{"compound": "HfCoNiSi2", "space_group": "P4/nmm", "method": "PET-OMat-S (machine-learned potential)", "volume [Å³ per atom]": 13.5}
{"compound": "monoclinic Cd₅S₃Se₂", "space_group": "No. 8", "method": "PET-MAD-S 1.6 (machine-learned potential)", "volume [Å³ per atom]": 26.7}